Computed values

| Crystal | Symmetry | Theory | Energy relative to the Cmc21 structure [meV/atom] |
|---|---|---|---|
| hydrogen bromide | I4mm | DFT (LDA) | 85.85 |
| MoP2 | C2/m | RPA@r2SCAN | 46.23 |